Calculated properties

formula & symmetry & case & functional & remark & result \\
\hline
WZrS$_{4}$ & - & isolated sheet, lattice parameters set to WMoS$_{4}$ values & HSE06 hybrid DFT & doubtful: this k-mesh is coarse for a metal & work function 5.38 eV \\
Co$_{3}$Ir$_{3}$MoTi & P-4m2, #115 & - & PET-MAD-S 1.6 (machine-learned potential) & - & volume 12.9 Å³/atom \\